{"formula": "ordered Sn0.75Ge0.25S1.5Se0.25Te0.25", "sg": "Cm, #8", "xc": "r2SCAN", "E_form [eV/atom]": -0.35}